DFT results

At the r²SCAN level, the cubic VRuAs (331) surface in F-43m, #216 (remark: may be polar) shows a surface energy of 1.9 J/m².
According to r²SCAN, BaMnSc2S5 in Pnnm has an energy of formation of -2.0 eV per atom.
According to r²SCAN, wurtzite MgSe has a theoretical band gap of 3.4 eV. When MgSe (zinc blende, F-43m) is measured, the band gap is 4.05 eV (300 K).
At the r²SCAN level, rhombohedral CuIn2WO4 in R3, #146 shows an energy of formation of -1.5 eV per atom.
According to r²SCAN, monoclinic Ti2GeO2 in C2/m, #12 has a density of 5.36 g/cm³, an energy above competing phases of 113 meV/atom, a cohesive energy of 5.97 eV/atom and a states at Fermi level of 0.45 per eV per atom.
At the r²SCAN level, tetragonal MnGa2 in P4/mmm, #123 shows an energy of formation of -0.2 eV per atom.
At the r²SCAN level, tetragonal CsTe3I in P4/nmm, #129 shows an energy of formation of -0.5 eV per atom.
At the r²SCAN level, tetragonal YFeC in P42/mmc, #131 shows a density of 5.43 g/cm³, an energy above competing phases of 29 meV/atom, a cohesive energy of 5.75 eV/atom and a states at Fermi level of 0.11 per eV per atom.